When the (Ge(In) + Mg(In)) complex in bixbyite indium oxide (charge +1, spin 1/2, on the In site with 6 O at a mean 2.18 Å and the In site with 6 O at a mean 2.19 Å, about C1 symmetry, nucleus: O with 1 Mg at 2.09 Å and 3 In at 2.21 to 2.23 Å, 2.53 Å from the atom with the most spin) is calculated with HSE (remark: a lower, rearranged state exists), the site-projected net spin of p character (PAW sphere) is 0.131 electrons.